r2SCAN gives rhombohedral Al6AuTb2Si4 (space group R-3m) an average Bader charge of Tb of 1.52 e, an average Bader charge of Au of -4.01 e, an average Bader charge of Al of 1.86 e and an average Bader charge of Si of -2.55 e.
r2SCAN predicts that triclinic Cu5Pt4Ge (space group P-1) has a Fermi-level density of states of 0.28 per eV per atom.
r2SCAN predicts that orthorhombic AlPdLa (space group Pbcm) has a R(450 nm) of 50 %, a R(550 nm) of 57 %, a R(633 nm) of 60 % and a R(650 nm) of 61 %.
r2SCAN gives orthorhombic PtSc2Sb (space group Amm2) an optical absorption per unit volume of a small spherical particle in water between 400 and 700 nm of 14 μm²/μm³ and an optical absorption per unit volume of a small spherical particle in water between 700 and 1350 nm of 5.4 μm²/μm³.
r2SCAN+rVV10 predicts that orthorhombic AuMnSe2 (space group Ibam) has a nearest-neighbour bond length d(Mn–Se) of 2.43 Å and a nearest-neighbour bond length d(Au–Se) of 2.46 Å.
r2SCAN+rVV10 gives tetragonal CrSrC (space group P4/nmm) a real part of the dielectric function at 633 nm of 0.34 and an imaginary relative permittivity (2nk) at 633 nm of 9.3.
r2SCAN+U gives Rb2CeCu3F12 (space group R-3m) a nearest-neighbour bond length d(Cu–F) of 1.90 Å, a nearest-neighbour bond length d(Ce–F) of 2.19 Å and a nearest-neighbour bond length d(Rb–F) of 3.01 Å.
r2SCAN predicts that tetragonal Cu4Mn (space group I4/m) has a Fermi-level density of states of 0.31 per eV per atom.